* the aqueous cleavage of the Hf-O bond of Hf(OH)F2-OHf(OH)3 (a cluster model of HfO2) by F⁻, 3 further explicit waters, etchant at 1 mol/L, a path on which the metal first binds the new group: ωB97M-V/SMD//B3LYP-D4 (remark: this method missed its lab check; the metal has fewer neighbors than in many solids, so may react far more easily than its film; the metal may hold too few waters; ωB97M-V's barriers on metals are below measured ones; forms with a further bridge, which can be much lower, were left out) activation free energy at 25 °C (largest rise from the reactants or any earlier minimum) 71.9 kJ mol⁻¹, log10(k_Eyring/s⁻¹) per bond at 25 °C with 1 mol/L etchant 0.2